Calculated properties

Q: What does r²SCAN give for an In atom (bonded to 6 O; 2.97 Å from the defect) at interstitial H (charge +1; as a hydroxyl; nearest metals Zn at 2.4 Å, Zn at 2.4 Å, In at 2.5 Å, Ga at 2.6 Å and Ga at 2.9 Å) in non-crystalline InGaZnO4 formed by cooling at 3 kelvin per picosecond (remark: such values missed their lab check, which had only other elements; a learned potential made the glass; includes a lasting rearrangement of the glass)?
A: The quadrupole coupling C_Q of ¹¹⁵In is -134 MHz and the field-gradient asymmetry η is 0.69.